First-principles data

* LaCu2Al2 (space group I4/mmm): r2SCAN meta-GGA La 5d electron count per atom (filled states) 2.2, band center ε_5d − E$_{F}$ of occupied La states -2.10 eV, La 4f electron count per atom (filled states) 0.2, band center ε_4f − E$_{F}$ of occupied La states -1.62 eV, Cu 3d electron count per atom (filled states) 9.7, band center ε_3d − E$_{F}$ of occupied Cu states -3.32 eV
* KC$_{3}$O$_{5}$N$_{4}$H (space group P-1, #2): r2SCAN meta-GGA K 3p electron count per atom (filled states) 6.0, occupied K 3p band centre relative to the VBM -11.17 eV, C 2p electron count per atom (filled states) 2.3, occupied C 2p band centre relative to the VBM -5.38 eV, O 2p electron count per atom (filled states) 4.4, occupied O 2p band centre relative to the VBM -3.36 eV
* FrZnH$_{3}$ (space group P2$_{1}$/c, #14): r2SCAN meta-GGA Zn 3d electron count per atom (filled states) 10, occupied Zn 3d band centre relative to the VBM -5.02 eV, H 1s electron count per atom (filled states) 1.6, occupied H 1s band centre relative to the VBM -1.52 eV
* Cs3Sc2US6 (space group C2/m): r2SCAN+rVV10 Cs 5p electron count per atom (filled states) 5.9, band center ε_5p − E$_{F}$ of occupied Cs states -10.44 eV, Sc 3d electron count per atom (filled states) 1.6, U 6d electron count per atom (filled states) 2.1, U 5f electron count per atom (filled states) 3.1, band center ε_5f − E$_{F}$ of occupied U states -0.39 eV
* AgBSe2 (space group P-1): r2SCAN+rVV10 Ag 4d electron count per atom (filled states) 9.8, occupied Ag 4d band centre relative to the VBM -3.37 eV, B 2p electron count per atom (filled states) 2.3, Se 4p electron count per atom (filled states) 4.3, occupied Se 4p band centre relative to the VBM -2.52 eV
* C$_{36}$H$_{24}$N$_{6}$O$_{8}$S$_{4}$Zn$_{2}$ (space group P-1, #2): r2SCAN+rVV10 N 2p electron count per atom (filled states) 3.6, occupied N 2p band centre relative to the VBM -4.08 eV, H 1s electron count per atom (filled states) 0.7, occupied H 1s band centre relative to the VBM -5.98 eV, Zn 3d electron count per atom (filled states) 10, occupied Zn 3d band centre relative to the VBM -4.47 eV
* LaOS (space group I4/mmm, #139): r2SCAN meta-GGA La 5d electron count per atom (filled states) 1.3, occupied La 5d band centre relative to the VBM -3.31 eV, La 4f electron count per atom (filled states) 0.2, occupied La 4f band centre relative to the VBM -2.39 eV, O 2p electron count per atom (filled states) 4.7, occupied O 2p band centre relative to the VBM -2.89 eV
* Fr$_{3}$YbF$_{6}$ (space group R-3m, #166): r2SCAN meta-GGA Yb 5d electron count per atom (filled states) 1.1, occupied Yb 5d band centre relative to the VBM -3.63 eV, Yb 4f electron count per atom (filled states) 13, occupied Yb 4f band centre relative to the VBM -1.08 eV, F 2p electron count per atom (filled states) 5.7, occupied F 2p band centre relative to the VBM -2.82 eV